{"compound": "hydroxylated wurtzite ZnO(0001), with 5.6 bridging OH per nm²", "system": "surface Zn atom (bonded to 4 O, and to F of the adsorbate; 1.1 Å below the adsorbate-free surface's top heavy atom) beside reacted ClF3 (split into ClF2 (on O and Zn) and F (on Zn)), coverage 0.92 per nm²", "method": "r2SCAN+rVV10", "remark": "the slab has an unscreened polarization field; other products may be lower", "distance from Zn to its nearest bonded O neighbour [Å]": 1.98, "maximum Zn–O bond length [Å]": 2.19, "surface–adsorbate Zn–F bond length [Å]": 2.09}